Computed values

When manganese on the nickel site (Mn(Ni)) (next to 1 Ge, 3 Ni, 6 Ru and 4 Si) in trigonal Ru₂Ni₅Ge₂Si₂ (P3m1) (1 in 15) is calculated with optB86b-vdW, the density of states within about 0.4 eV of the Fermi energy is 0.616 states/eV per atom, the spin polarization near the Fermi level is -8.59 %, the M_tot per cell is 3.56 μB and the maximum spin magnetic moment on a single atom is 2.698 μB.